* a-InGaZnO4, Zn atom (neighbours O at 1.86, 1.87 and 1.92 Å; nearest metal Zn at 3.08 Å; 2.21 Å from the defect) at an O vacancy (charge +2; the missing O was bonded to 1 In, 1 Ga and 1 Zn; nearest metals In at 2.1 Å, Zn at 2.2 Å, Ga at 2.4 Å, Zn at 2.9 Å and Zn at 3.0 Å): LAK on r2SCAN geometries (remark: such values missed their lab check; a learned potential made the glass) ⁶⁷Zn quadrupole coupling constant (C_Q) 58.3 MHz, electric-field-gradient (EFG) asymmetry η 0.35
* BN (F-43m), C on B's site next to a vacancy of B, in its lowest form at each charge: DD-r2SCAN (remark: not checked against measurements) transition level ε(0/-) measured from the VBM 2.64 eV, pressure coefficient of ε(0/-1) − E_V 5 meV/GPa, pressure dependence of the (0/-1) level depth below E_C, d(E_C − E_T)/dP -1 meV/GPa